First-principles data

| compound | case | functional | remark | quadrupole coupling C_Q of ⁶⁷Zn [MHz] |
|---|---|---|---|---|
| InGaZnO4 (amorphous, low density, 4.75 g/cm³) | Zn atom (bonded to 4 O; 3.06 Å from the defect) at an O vacancy holding one H (charge -1; as H on metal; the missing O was bonded to 1 In, 1 Ga and 1 Zn; nearest metals In at 1.7 Å, Zn at 1.8 Å, Ga at 2.3 Å, In at 3.7 Å and In at 4.2 Å) | HSE06 on r2SCAN geometries | such values missed their lab check; a learned potential made the glass; metals trap two of the electrons, and in HSE06 such forms are almost never as stable as charge +1 | 26.4 |